First-principles data

r2SCAN gives orthorhombic Sc6Fe2Al [Immm, orthorhombic] a cell volume per atom of 20.4 Å^3/atom.